Simulation summary

Formula & Case & Functional & Remark & Monolayer thickness (top atom of the uncoated surface to top atom of the molecules, excluding H) [Å] \\
\hline
bare Ta(110) & ordered monolayer of the carboxylic acid C7H6O2 (R-COOH → RCOO* + ½ H2, R = phenyl), 4.35 molecules per nm², 2 per cell & rev-vdW-DF2 & this kind of calculation missed its lab check; a carboxylate has bent over, and binds through its carbon too & 5.9 \\